First-principles data

crystal	case	theory	remark	result
gas-phase addition of N2H4 to MoOF4 to form Mo(NH2NH)(OH)F4	-	ωB97X-D3(BJ)	-	internuclear distance R(H-N) of the ruptured bond in the reaction product 3.35 Å; Mayer's bond order for the ruptured hydrogen-nitrogen bond in the reaction product 0.00; length of the new molybdenum–nitrogen bond in the reaction product 2.01 Å; Mo–N Mayer bond order in the product (new bond) 1.59; length of the new hydrogen–oxygen bond in the reaction product 0.97 Å; H–O Mayer bond order in the product (new bond) 0.93
gas-phase reaction CH3C(O)OH + Si(NH2)(OSiH3)3 → NH3 + Si(OSiH3)3(OC(O)(CH3))	second reactant: a molecular model of an amino group on oxide; surface modeled: silicon oxynitride	ωB97X-D3(BJ)	-	length of the new hydrogen–nitrogen bond in the first reaction product 1.01 Å; Mayer bond order of the first product's new hydrogen–nitrogen bond 1.00; d(Si–O) of the new bond in the second product 1.68 Å; Mayer bond order of the new Si-O bond in the second product 1.11; Hirshfeld charge of the reaction-site Si atom in the second product 0.62 e
gas-phase reaction Ru(tmm)(CO)2 + SiH3NHSiH3 → RuH(N(SiH3)2)(tmm)(CO)2	second reactant: a molecular model of an imide bridge; surface modeled: silicon nitride; tmm: trimethylenemethane	ωB97X-D3(BJ)	a species has a lower, rearranged form; a species is a high-lying triplet, not what would really form	internuclear distance R(H-N) of the ruptured bond in the reaction product 2.96 Å; Mayer's bond order for the ruptured hydrogen-nitrogen bond in the reaction product 0.00; length of the new ruthenium–hydrogen bond in the reaction product 1.60 Å; Ru–H Mayer bond order in the product (new bond) 0.84; length of the new ruthenium–nitrogen bond in the reaction product 2.03 Å; Ru–N Mayer bond order in the product (new bond) 0.76
gas-phase reaction HF + Si(NH2)4 → NH3 + SiF(NH2)3	second reactant: a molecular model of an amino group; surface modeled: silicon nitride	ωB97X-D3(BJ)	-	length of the new hydrogen–nitrogen bond in the first reaction product 1.01 Å; Mayer bond order of the first product's new hydrogen–nitrogen bond 1.00; d(Si–F) of the new bond in the second product 1.61 Å; Mayer bond order of the new Si-F bond in the second product 1.09; net charge on Si in the second product from Hirshfeld population analysis 0.50 e
product-complex minimum on the gas-phase potential energy surface for NH3 + Si(OCH3)(OSiH3)3 → Si(OH)(OSiH3)3 + CH3NH2	singlet; second reactant: a molecular model of a methoxy group; surface modeled: silica	ωB97X-D3(BJ)	-	H–N separation for the bond that undergoes scission in the reaction 1.76 Å; H-N MBO (bond broken on reaction) 0.12; C–O separation for the bond that undergoes scission in the reaction 3.40 Å; C-O MBO (bond broken on reaction) 0.00; H-O bond distance (bond that forms during the reaction) 1.00 Å; MBO(H–O) for the bond formed during the reaction 0.86
gas-phase reaction Hf(N(CH3)2)3Cp + Si(NH2)4 → Hf(NHSi(NH2)3)(N(CH3)2)2Cp + HN(CH3)2	second reactant: a molecular model of an amino group; surface modeled: silicon nitride	ωB97X-D3(BJ)	-	d(H–N) of the new bond in the second product 1.01 Å; Mayer bond order of the new H-N bond in the second product 0.98
transition state of the gas-phase reaction Si(CH3)3(NHSi(CH3)3) + SiH(OSiH3)3 → Si(CH3)3(Si(OSiH3)3) + Si(CH3)3(NH2)	singlet path; second reactant: a molecular model of a hydride; surface modeled: silica	ωB97X-D3(BJ)	-	distance between the H and N atoms of the bond being made 1.04 Å; H–N Mayer bond order (forming bond) 0.81
the transition state of the gas-phase reaction Hf(N(CH3)2)4 + SiH3NHSiH3 → Hf(N(SiH3)2)(N(CH3)2)3 + HN(CH3)2	singlet path; second reactant: a molecular model of an imide bridge; surface modeled: silicon nitride	ωB97X-D3(BJ)	-	distance between the H and N atoms of the bond being made 1.42 Å; H–N Mayer bond order (forming bond) 0.31